Simulation summary

Compound & Case & Method & Ga-O Wiberg bond order (forming bond) \\
\hline
the first transition state in the aqueous cleavage of the Ga-O bond of Ga(OH)2(H2O)-OGa(OH)2(H2O) (a cluster model of Ga2O3) by H2SO4 & 3 further explicit waters, etchant at 1 mol/L, its parts already together, a path on which the metal first binds the new group; at this point: Ga-O forms & ωB97M-V/SMD//B3LYP-D4 & 0.12 \\